Calculated properties

## AlGaSb2 [P-4m2]
LDA results
shear modulus (Hill average): 31.87 GPa
Young's modulus (Hill average): 80.40 GPa
energy of mixing from GaSb and AlSb in the F-43m structure: 4.133 meV/atom
Poisson's ratio (Hill average): 0.261
longitudinal speed of sound in a polycrystal: 4.460 km/s
transverse speed of sound in a polycrystal: 2.535 km/s

## In4GaBi5 [I-4m2], (100) surface, 4.8 Å film
GGA-PBE results
ionization potential: 4.39 eV

## ordered Ga₀.₂₅Al₀.₇₅Sb [R3m], (11-20) surface, slab thickness = 8.7 Å
GGA-PBEsol results
calculated band gap: 0.61 eV

## C₃NbTa₂ [C2/m], (100) surface, slab thickness = 13.3 Å
GGA-PBE results
work function: 3.36 eV